DFT results

According to r2SCAN+rVV10 with HSE06 band edges, the OsAs<sub>2</sub>(010) [Pnnm]/hafnium triselenide (001) [P2<sub>1</sub>/m] interface has a ΔE<sub>v</sub> (OsAs<sub>2</sub> relative to HfSe<sub>3</sub>) of 0.10 eV and a ΔE<sub>c</sub> (OsAs<sub>2</sub> relative to HfSe<sub>3</sub>) of 0.52 eV.
According to r2SCAN+rVV10, Ti(0001) on ZnTiO3(10−14) (ilmenite structure) has an interfacial distance of 1.04 Å.
At the r2SCAN+rVV10 level, indium arsenide (110) [F-43m] deposited on NaScO<sub>2</sub>(10-14) [R-3m] shows a work of interfacial separation of 0.40 J/m2, a minimum interfacial distance of 2.18 Å and an interfacial dipole energy of 1.26 eV.
According to DFT-r2SCAN, crystalline NbYC2 on amorphous HfO2 (remark: a learned potential made the glass; this method failed its lab check) has an effective work function of the metal on the dielectric of 3.518 eV.